| formula | system | functional | result |
|---|---|---|---|
| gaseous RhHCl2⁺ | quartet, rearranged, cation of: dichlorohydridorhodium | ωB97X-D3(BJ) | Rh-H internuclear distance 3.024 Å; shortest Rh–Cl interatomic distance 2.135 Å |
| gas-phase ligand exchange Rh(C2H4)2(acac) + AlH3 → RhH(C2H4)2 + AlH2(acac) | acac: acetylacetonate | ωB97X-D3(BJ) | newly formed Rh–H bond distance in product 1 1.50 Å; MBO of the newly formed Rh–H bond in product 1 0.97; Hirshfeld partial charge on the Rh atom of the first product 0.31 e; length of the newly formed Al–O bond in the second product 1.84 Å; BO_Mayer(Al–O) of the new bond in product 2 1.38; Al Hirshfeld charge (product 2) 0.41 e |
| gaseous RhH(OAc)2 | name: bis(acetato)hydridorhodium | ωB97X-D3(BJ) | distance from central Rh to ligand H 1.487 Å; distance from central Rh to ligand O 2.058 Å; angle H-Rh-O 91 °; minimum O-Rh-O angle 63 °; widest O–Rh–O angle 178 ° |
| gaseous RhH2Cl⁻ | doublet, anion of: chlorodihydridorhodium | ωB97X-D3(BJ) | distance from central Rh to ligand H 1.550 Å; Rh-Cl internuclear distance 2.419 Å; angle Cl-Rh-H 146 °; hydrogen–rhodium–hydrogen angle 68 ° |